Simulation summary

Formula  Case  Theory  Remark  Al 2p3/2 BE shift from the substrate signal [eV]
amorphous Al2O3 with a surface fluorine density of 7.2 nm⁻²  surface Al atom (bonded to 4 O and F, and to O of the adsorbate; 1.7 Å below the adsorbate-free surface's top heavy atom) beside intact adsorbed acetic acid, coverage 0.90 per nm²  HSE06 ΔSCF on r²SCAN+rVV10 geometries  its lab check passed, but had no case like this; one small patch, and a learned potential made the glass; the surface is metastable, as it has a lower form  0.69